According to HSE06, Br<sub>6</sub>CaNi (R-3) has an elastic constant C33 of 45.21 GPa, an elastic constant C44 of 14.32 GPa, a Poisson's ratio (Hill average) of 0.300, a transverse speed of sound in a polycrystal of 1.580 km/s and an elastic Debye temperature of 172.5 K.